DFT results

crystal, space group, system, functional, remark, lattice thermal conductivity at 300 K (1e21 defects/cm³) [W/(m K)]
4H-silicon carbide, "P63mc, No. 186", "point defect Zn_{Si}, 4H polytype, neutral defect on the hexagonal Si site with 2 unpaired electrons, orientational average", PBEsol (partly with r2SCAN force constants) + T-matrix and Boltzmann transport, "the same calculation in r2SCAN missed its lab check; leaves out scattering by the defect's spin or reorientation; rough, as it's largely extrapolated to long waves; rough, as its electronic state depends on the k-points; sensitive to a small gap between the defect's levels", 65.5